crystal & case & method & remark & change in the potential step ΔV = V(vacuum above) − V(vacuum below) [mV] & switchable vertical polarization in 2D (half the absolute difference in areal dipole density between the two states) [pC/m] \\
\hline
bilayer of WSSe (S-W-Se from the bottom) on MoSSe (S-Mo-Se from the bottom) sliding from AbA BcB to AbA CaC stacking & sites lettered from the bottom, anions in capitals, strained to a common lattice & HSE06-D3(BJ) on r2SCAN+rVV10 geometries & not checked against measurements & 95.5 & 0.423 \\
pair of identically oriented InSe monolayers undergoing interlayer slip from AbbA BccB to AbbA CaaC stacking & at -2% biaxial strain, sites lettered from the bottom, anions in capitals & HSE06-D3(BJ) on r2SCAN+rVV10 geometries & not checked against measurements & 11.6 & 0.052 \\
parallel bilayer of MoSe2 on WSe2 sliding from AbA BcB to AbA CaC stacking & sites lettered from the bottom, anions in capitals, strained to a common lattice & HSE06-D3(BJ) on r2SCAN+rVV10 geometries & not checked against measurements & 90.9 & 0.402 \\
monolayer α-In$_{2}$Se$_{3}$ (tetrahedral side down) sliding over monolayer α-In$_{2}$Se$_{3}$ (tetrahedral side up) from the AcBbA BcCaB to the AcBbA CaAbC configuration & at -4% biaxial strain, sites lettered from the bottom, anions in capitals & HSE06-D3(BJ) on r2SCAN+rVV10 geometries & not checked against measurements; a layer's own planes slip at some shifts, so it may keep its form only by symmetry & 16.1 & 0.071 \\
an antiparallel bilayer of ZrSe2 sliding from AbC AcB to AbC BaC stacking & at -2% biaxial strain, sites lettered from the bottom, anions in capitals & rev-vdW-DF2 & not checked against measurements; rough, as the gap is nearly or fully closed & -186.4 & 0.825 \\
a bilayer of α-In2Se3-type In2S3 (fourfold side down) sliding from AbBcA BcCaB to AbBcA CaAbC stacking & sites lettered from the bottom, anions in capitals & rev-vdW-DF2 & not checked against measurements; rough, as the gap is nearly or fully closed; a layer's own planes slip at some shifts, so it may keep its form only by symmetry & 4.8 & 0.021 \\